Calculated properties

When a Cd_Ga-V_P pair in 3C-GaP (ground-state structure at each charge state q) is calculated with DD-r2SCAN (remark: the spin is unsure; not checked against measurements), the relaxation volume (charge -2, Fermi level at the valence band top) is -13.4 Å³, the relaxation volume (charge -2, Fermi level at the conduction band bottom) is -7.7 Å³, the slope of the formation energy with tensile biaxial strain in the (001) plane (charge -2, Fermi level at the valence band top, minimum over orientations) is 9 meV/%, the slope of the formation energy with tensile biaxial strain in the (001) plane (charge -2, Fermi level at the valence band top, maximum over orientations) is 241 meV/%, the slope of the formation energy with tensile strain under uniaxial stress along [110] (charge -2, Fermi level at the valence band top, minimum over orientations) is -27 meV/% and the slope of the formation energy with tensile strain under uniaxial stress along [110] (charge -2, Fermi level at the valence band top, maximum over orientations) is 135 meV/%.
When a single Ga adatom on the Al(100) surface is calculated with RPBE (remark: the same calculation in r2SCAN+rVV10 missed its lab check on metal adatoms), the adsorption energy from the free atom (negative if bound) is -2.439 eV.
When an O atom (bonded to 1 Ga and 2 Zn; 3.95 Å from the defect) at an O vacancy (charge +2; the missing O was bonded to 1 Ga and 3 Zn; nearest metals Zn at 2.2 Å, Ga at 2.3 Å, Zn at 2.5 Å, Zn at 2.6 Å and Ga at 3.1 Å) in amorphous oxide with a metal composition of In:Ga:Zn = 1:3:6 is calculated with HSE06 on r2SCAN geometries (remark: such values missed their lab check; a learned potential made the glass; includes a lasting rearrangement of the glass), the quadrupole coupling C_Q of ¹⁷O is 5.27 MHz.
We ran r2SCAN ΔSCF on a Si_Hf-Ta_Hf pair in m-HfO2 (charge +1, atom: Ta with 7 O at 1.96 to 2.24 Å, part of the defect) (remark: such values missed their lab check, which had only other elements; the frozen core may make Ta's shifts 10 to 20% too large) and found that its core-level Ta 4f binding-energy shift (relative to Ta on Hf's site at charge +1) is -0.37 eV, its initial-state part of the Ta 4f shift (relative to Ta on Hf's site at charge +1) is -0.39 eV and its final-state (screening) part of the Ta 4f shift (relative to Ta on Hf's site at charge +1) is 0.02 eV.
When the first intermediate in the aqueous cleavage of the Si-Si bond of SiF3-SiH2OH (a cluster model of silicon) by OH⁻ (3 further explicit waters, etchant at 1 mol/L, associative path; at this point: adduct) is calculated with B3LYP-D4/C-PCM, the Si-Si distance (bond to the leaving group) is 2.345 Å, the Si-O distance (new bond) is 1.685 Å and the angle between the new bond and the bond to the leaving group is 122 degrees.
We ran r2SCAN+rVV10//rev-vdW-DF2 on elimination of one N(CH3)2 ligand from surface-bound Mo((CH3)3CN)2(N(CH3)2)2, leaving Mo((CH3)3CN)2(N(CH3)2)* and N(CH3)2* on Mo(321) with a 16.2 B/nm² precoverage (simulation cell of 1.67 nm² in the surface plane) (remark: the same calculation in rev-vdW-DF2 missed its lab check on clean surfaces' barriers) and found that its energy of the transition state relative to the gas-phase reactant is -4.17 eV and its energy of the transition state less that on the clean surface, both relative to the gas is 1.01 eV.
We ran HSE on Fe on Sn's site in rutile SnO2 (P42/mnm) (in its lowest form at each charge) (remark: not checked against measurements) and found that its relaxation volume (charge 0) is -5.1 Å³.
When an added oxygen atom in amorphous W36Si14N50 (in one cell, at the most stable site, with nearby atoms Si 1.67, W 2.20, W 2.51, W 2.58 Å away, without zero-point energy) is calculated with r²SCAN (remark: not checked against measurements; a learned potential made the glass), the solution energy at the most stable site (per atom, from triplet O2 gas) is -4.46 eV.
We ran HSE06 on r2SCAN geometries on a Zn atom (bonded to 4 O; 3.47 Å from the defect) at an O vacancy holding one H (charge -1; as H on metal; the missing O was bonded to 1 Ga and 2 Zn; nearest metals Zn at 1.4 Å, Ga at 1.6 Å, Zn at 2.3 Å, Zn at 3.2 Å and Zn at 3.3 Å) in amorphous gallium zinc oxide with an atomic Ga:Zn ratio of 1:2 (remark: such values missed their lab check; a learned potential made the glass; metals trap two of the electrons, and in HSE06 such forms are almost never as stable as charge +1) and found that its quadrupole coupling C_Q of ⁶⁷Zn is -19.2 MHz.
When Nb(CH3)3Cl2(ads) → Nb(CH2)(CH3)2Cl2(ads) + H(ads) on NbSi2(10-12) (Si termination, Si precoverage 13.7 nm⁻²) (simulation cell of 1.53 nm² in the surface plane) is calculated with r2SCAN+rVV10//rev-vdW-DF2 (remark: the same calculation in rev-vdW-DF2 missed its lab check on clean surfaces' barriers; the layer has a lower arrangement that the search missed), the energy of the transition state relative to the gas-phase reactant is 0.50 eV.
When Li_Al in alpha-Al2O3 (No. 167) (total spin moment of 2 μB in the +2 charge state and 1 μB in the +1 charge state) is calculated with r²SCAN (remark: the spin is unsure; one charge would lose its carrier to a band; such values missed their lab check), the effective phonon energy (charge +2, along the +2/+1 configuration coordinate) is 42 meV, the relaxation energy (charge +1, from the geometry of charge +2) is 0.69 eV, the Huang Rhys factor (charge +1, from the geometry of charge +2) is 7.9, the effective phonon energy (charge +1, along the +2/+1 configuration coordinate) is 70 meV and the emission width at 0 K (electron capture at charge +2) is 0.58 eV.
When an Al atom (in C4H10Al; bonded to 2 C, and to Cl of the surface) of reacted AlEt3 (split into C4H10AlCl (with Cl from the slab, with no bond to the surface) and C2H5 (on Si)) on Cl:Si0.5Ge0.5(100)-(2×1) with both atoms of every dimer singly Cl-terminated (adsorbed at an areal density of 0.82/nm²) is calculated with r2SCAN+rVV10 (remark: one random arrangement of the alloy; other products may be lower), the bond length Al-C is 1.96 Å, the bond length Al-Cl (to the surface) is 2.14 Å and the height above the adsorbate-free surface's top heavy atom is 2.3 Å.
When W(NtBu)2(NMe2)2 adsorbed on bare In0.5Ga0.5As(110) (non-dissociative adsorption, θ = 0.51 nm⁻²) is calculated with rev-vdW-DF2//r2SCAN+rVV10 (remark: the same calculation in r2SCAN+rVV10 missed its lab check; the alloy is an ordered stand-in), the adsorption energy (negative if bound) is -1.12 eV.
When Sr_Ga in α-GaN (charge 0, spin 1/2, about Cs symmetry, nucleus: N with 4 Ga at 1.92 to 1.96 Å, 2.82 Å from the atom with the most spin, mean of 2 alike) is calculated with HSE, the principal ¹⁴N hyperfine value (smallest in size) is 1.21 MHz, the principal ¹⁴N hyperfine value (middle in size) is 1.22 MHz, the principal ¹⁴N hyperfine value (largest in size) is 9.98 MHz and the core-polarization part of the isotropic ¹⁴N hyperfine coupling is -2.82 MHz.
When Janus monolayer Si2SeTe of SnS type with Si–Se in the top sublayer and Si–Te in the bottom sublayer (polar input structure, geometry optimized) is calculated with HSE06 on r2SCAN+rVV10 geometries (remark: not checked against measurements; another form is lower than the polar one), the valence band maximum relative to the vacuum above (at 0.75 of the way from Γ to X) is -4.358 eV and the conduction band minimum relative to the vacuum above (at 0.17 of the way from Y to S) is -3.404 eV.
We ran r²SCAN on an In atom (bonded to 6 O; 3.52 Å from the defect) at an O vacancy (charge +2; the missing O was bonded to 1 In and 2 Ga; nearest metals Ga at 2.1 Å, In at 2.3 Å, Ga at 2.4 Å, Ga at 3.0 Å and In at 3.5 Å) in amorphous indium gallium oxide with an atomic In:Ga ratio of 1:1 (remark: such values missed their lab check, which had only other elements; a learned potential made the glass) and found that its quadrupole coupling C_Q of ¹¹⁵In is 109 MHz and its field-gradient asymmetry η is 0.27.
We ran r2SCAN molecular dynamics on one impact of a neutral 25 eV F atom on clean (0001) surface of ruthenium (impacting along the normal, in-plane distances 0.77 Å from the uppermost Ru and 1.30 Å from an Ru 2.0 Å below the top, at 0 K) (remark: not checked against measurements; one trajectory, not a mean) and found that its number of the slab's bonds left broken is 0.00.
We ran transition-state theory with Eckart tunneling on ωB97M-V//ωB97X-D3(BJ) on the gas-phase abstraction Sn(CH3)4 + CF3 → Sn(CH2)(CH3)3 + CHF3 and found that its log10 of the rate constant in cm³ molecule⁻¹ s⁻¹ (100 °C, high-pressure limit) is -17.3, its log10 of the rate constant in cm³ molecule⁻¹ s⁻¹ (200 °C, high-pressure limit) is -16.6, its log10 of the rate constant in cm³ molecule⁻¹ s⁻¹ (300 °C, high-pressure limit) is -16.1 and its log10 of the rate constant in cm³ molecule⁻¹ s⁻¹ (400 °C, high-pressure limit) is -15.7.
We ran PBEsol ΔSCF on r2SCAN+rVV10 geometries on an O atom (in C5MoO5; bonded to C, and to Co of the surface; one of 2 alike) of the adsorbed product of the step Mo(CO)6 → Mo(CO)5* + CO* on adsorbate-free Co(0001) (adsorbed at an areal density of 1.19/nm²) (remark: not checked against measurements; the product may have lower forms) and found that its core-level O 1s binding-energy shift (relative to O bonded to C in gaseous hexacarbonylmolybdenum, after adding the adsorbate-free surface's work function) is -3.64 eV.
We ran r2SCAN+rVV10 on the reaction Ge-Se + NH3 → Ge-NH2 + H-Se of one molecule with one Ge-Se bond in GeSe (amorphous) (at one Ge–Se bond (2.43 Å) chosen for its low-lying transition state, where the attacked Ge has 2 Se and 2 Ge neighbors and the leaving Se has 2 Ge neighbors and a bond angle of 94°) (remark: this method missed its lab check on reaction energies; a learned potential made the glass; other bonds change too) and found that its reaction energy (from the free gas and the empty glass, negative if favourable) is 0.42 eV.
When Pt_Ga in zinc-blende GaAs (No. 216) (defect charge of +1) is calculated with r²SCAN (remark: rough, as its electronic state depends on the k-points; rough, as its distortion may be an artifact of one k-point; sensitive to a small gap between the defect's levels), the on-site force constant of Pt (softest direction) is 10.3 eV/Å², the on-site force constant of Pt (intermediate direction) is 11.9 eV/Å² and the on-site force constant of Pt (stiffest direction) is 13.3 eV/Å².
We ran r2SCAN+rVV10 on rescaled r2SCAN geometries on interstitial B in AuAl2 (Fm-3m) (another low site, B next to 1 Au and 4 Al, 1.40 Å from the nearest ideal Au site) (remark: not checked against measurements; the lowest interstitial has a host atom off its site, which may take a high barrier to reach) and found that its relative energy (above r2SCAN's most stable site, which has B next to 8 Al, host Au displaced off the lattice sites; without zero-point energy) is 0.26 eV.
When aqueous [Hf(C4H3O5)(OH)(H2O)3] (distorted capped octahedral, singlet, ligand bound by 1 alcohol O and 2 carboxyl O; ligand, in any protonation state: L-malate) is calculated with ωB97M-V/SMD//B3LYP-D4 with no outer waters, the Wiberg bond order from Hf to the ligand's alcohol O is 0.73, the lowest Wiberg bond order from Hf to the ligand's carboxyl O is 0.42, the highest Wiberg bond order from Hf to the ligand's carboxyl O is 0.54, the Wiberg bond order from Hf to hydroxide is 0.79, the lowest Wiberg bond order from Hf to water is 0.34 and the highest Wiberg bond order from Hf to water is 0.36.
We ran binary-encounter-Bethe (BEB) theory on G0W0 levels//ωB97X-D3(BJ) on gaseous S2F2 (name: disulfur difluoride) (remark: this method missed its lab check) and found that its peak total electron-impact ionization cross section is 8.58 Å².